Simulation summary

| compound | symmetry | theory | result |
|---|---|---|---|
| rhombohedral Sr₂NiPd₆ | R-3m | DFT (r2SCAN) | crystal density 8.59 g/cc; energy relative to competing phases 105 meV atom⁻¹; cohesive energy per atom 4.02 eV per atom; total DOS at the Fermi energy 0.45 per eV per atom |
| Ba2Ag4O3 | Immm | DFT (r2SCAN) | crystal density 7.64 g/cc; energy relative to competing phases 30 meV atom⁻¹; cohesive energy per atom 4.01 eV per atom; total DOS at the Fermi energy 0.17 per eV per atom |
| orthorhombic InTiO₃ | Cmc2₁ | r2SCAN+U | crystal density 4.84 g/cc; energy relative to competing phases 118 meV atom⁻¹ |
| tetragonal Sc₂WOs₄IrB₂ | P4/mbm | DFT-PBEsol | crystal density 15.42 g/cc; energy relative to competing phases 43 meV atom⁻¹; total DOS at the Fermi energy 0.42 per eV per atom |
| orthorhombic Ti₂Zn₃Sn | Cmcm | DFT (r2SCAN) | crystal density 7.04 g/cc; energy relative to competing phases 28 meV atom⁻¹; cohesive energy per atom 3.11 eV per atom; total DOS at the Fermi energy 0.46 per eV per atom |
| triclinic V₂AuGe | P1 | DFT (r2SCAN) | crystal density 10.29 g/cc; energy relative to competing phases 62 meV atom⁻¹; cohesive energy per atom 4.43 eV per atom; total DOS at the Fermi energy 0.45 per eV per atom |
| Hf2Mo2N | P3 | DFT (r2SCAN) | crystal density 12.00 g/cc; cohesive energy per atom 6.50 eV per atom; total DOS at the Fermi energy 0.447 per eV per atom |
| tetragonal ErFeC | P4₂/mmc | DFT (r2SCAN) | crystal density 8.45 g/cc; energy relative to competing phases 25 meV atom⁻¹; total DOS at the Fermi energy 0.17 per eV per atom |
| monoclinic Ca₅Cu₆O₁₂ | P2/c | r2SCAN+U | crystal density 4.58 g/cc; energy relative to competing phases 2 meV atom⁻¹ |
| hexagonal Fe₃Co₄B₃ | P6₃mc | DFT (r2SCAN) | crystal density 7.80 g/cc; energy relative to competing phases 93 meV atom⁻¹; cohesive energy per atom 5.31 eV per atom; total DOS at the Fermi energy 0.49 per eV per atom |
| monoclinic Sb₂F₇ | P2₁/m | r2SCAN+rVV10 | crystal density 4.70 g/cc; energy relative to competing phases -11 meV atom⁻¹; cohesive energy per atom 3.83 eV per atom |
| hexagonal Ba₃YInSb₄ | P6₃/mmc | DFT (r2SCAN) | crystal density 5.42 g/cc; energy relative to competing phases 285 meV atom⁻¹; cohesive energy per atom 3.44 eV per atom; total DOS at the Fermi energy 0.54 per eV per atom |